Calculated properties

With r2SCAN+D3(BJ), we obtain for C2H3AgClN (P21/m) (at 4.5 GPa) (remark: doubtful) a hole mass (harmonic mean over directions) of 1.706 m_e.
Calculations on CdMg2O4Zn (P3m1, trigonal) with r2SCAN yield a hole mass (harmonic mean over directions) of 1.126 m_e.
With PBEsol, we obtain for LaAuO2 (Pnnm) (+0.5% biaxial strain in the (010) plane) (remark: doubtful) a hole mass (harmonic mean over directions) of 0.975 m_e.
Calculations on As2CdMg2O8 (P-1, triclinic) (on the lattice of Mg2CuAs2O8) with r2SCAN yield a hole mass (harmonic mean over directions) of 2.628 m_e.
Calculations on Cl4Cu4I2RbTl (Pm, monoclinic) with LDA (remark: doubtful) yield a hole mass (harmonic mean over directions) of 6.138 m_e.
Calculations on CaIn2I4 (C2/m) with WC (remark: doubtful) yield a hole mass (harmonic mean over directions) of 1.576 m_e.
With PBEsol, we obtain for Rb5LiSbAs (R3m) (on the lattice of K5LiSbAs) a hole mass (harmonic mean over directions) of 1.079 m_e.
Calculations on In3Al2P5 (R3m) with optB88-vdW yield a hole mass (harmonic mean over directions) of 0.251 m_e.
Calculations on C8H9NTe (P-1, triclinic) with r2SCAN+D3(BJ) (remark: doubtful) yield a hole mass (harmonic mean over directions) of 3.944 m_e.
Calculations on BaBiO6Sb (P312, trigonal) with PBEsol (remark: doubtful: two programs disagree under PBEsol) yield a hole mass (harmonic mean over directions) of 4.361 m_e.
With vdW-DF2, we obtain for α-KrF2 (I4/mmm) (at 0.5 GPa) (remark: doubtful) a hole mass (harmonic mean over directions) of 3.802 m_e.
With r2SCAN, we obtain for CdPbSe3Sn (P21/m, monoclinic) a hole mass (harmonic mean over directions) of 0.408 m_e.
With PBEsol, we obtain for La2Mg3O6 (R3m, rhombohedral) a hole mass (harmonic mean over directions) of 2.532 m_e.
With HSE06, we obtain for delafossite LaCuO2 (R-3m) (+1.6% biaxial strain in the (10-10) plane, other dimensions held) (remark: doubtful) a hole mass (harmonic mean over directions) of 2.764 m_e.
Calculations on beta-Li3N (P63/mmc) (+1.5% shear strain between [11-20] and [1-100]) with GLLB-SC yield a hole mass (harmonic mean over directions) of 1.302 m_e.
Calculations on AlGaN4Sc2 (P4mm, tetragonal) with PBEsol (remark: doubtful: the gap is so narrow that the bands may be inverted) yield a hole mass (harmonic mean over directions) of 0.364 m_e.
With PBEsol, we obtain for Rb2S4SeTe (P1, triclinic) (+2.4% uniaxial strain along [001]) (remark: doubtful) a hole mass (harmonic mean over directions) of 1.068 m_e.
With r2SCAN+SOC, we obtain for Au2PRbSe4 (I222, orthorhombic) (+2.25% biaxial strain in the (001) plane, other dimensions held) a hole mass (harmonic mean over directions) of 0.904 m_e, an energy relative to the unstrained cell of 4.798 meV/atom and a mean in-plane stress, positive in tension of 1.093 GPa.
With WC, we obtain for O8Ti3Zr (Pm, monoclinic) (-1.2% uniaxial strain along [010]) a hole mass (harmonic mean over directions) of 1.536 m_e.
Calculations on AlPSe (P21/m, monoclinic) with MS2 yield a hole mass (harmonic mean over directions) of 0.938 m_e.
Calculations on Au2CdS3SeSi (Cm, monoclinic) with WC yield a hole mass (harmonic mean over directions) of 0.405 m_e.
Calculations on TiO2 (I41/a) (on the lattice of NbO2) with r2SCAN yield a hole mass (harmonic mean over directions) of 2.051 m_e and a highest zone-centre vibration of the computed cell of 775.4 cm⁻¹. Experiment gives unstrained TiO2 (anatase, I41/amd) a hole mass of 0.8 m_e (298 K).
Calculations on CdCr2O8Sr (I-4m2, tetragonal) with r2SCAN (remark: doubtful) yield a hole mass (harmonic mean over directions) of 5.727 m_e.
Calculations on SiSn (I-4) with GLLB-SC yield a hole mass (harmonic mean over directions) of 0.138 m_e.
With LDA, we obtain for CdMnSe2 (Cm, monoclinic) (remark: doubtful) a hole mass (harmonic mean over directions) of 0.672 m_e.
With mTASK, we obtain for CdLi2Si (F-43m, cubic) a hole mass (harmonic mean over directions) of 0.129 m_e.
Calculations on Ba2CdN2 (I4/mmm, tetragonal) with r2SCAN (remark: doubtful) yield a hole mass (harmonic mean over directions) of 0.712 m_e.
Calculations on nitronium nitrate (N2O5) (P63/mmc) (at 0.5 GPa) with r2SCAN+D4 (remark: doubtful) yield a hole mass (harmonic mean over directions) of 3.101 m_e.
Calculations on C7H7ClN2S (P-1, triclinic) (at 2 GPa) with rVV10 (remark: doubtful) yield a hole mass (harmonic mean over directions) of 2.718 m_e.
Calculations on Sc2VPO8 (I-4m2) (at 1.5 GPa) with PBEsol+U yield a hole mass (harmonic mean over directions) of 4.906 m_e.
Calculations on LiScTi2O6 (R3) with r2SCAN+rVV10 (remark: doubtful) yield a hole mass (harmonic mean over directions) of 3.005 m_e.
Calculations on hexagonal BN (-1.5% biaxial strain in the (0001) plane) with r2SCAN+rVV10 (remark: doubtful) yield a hole mass (harmonic mean over directions) of 0.984 m_e.